Simulation summary

r2SCAN+rVV10 gives triclinic Re2O4Cl5 (P1) a K/G of 1.89, a longitudinal sound velocity of 2.25 km/s, a shear-wave speed cs of 1.26 km/s, a Debye-averaged speed of sound of 1.40 km/s, a Debye temp. of 149 K and a minimum lattice contribution to the thermal conductivity of 0.34 W/mK.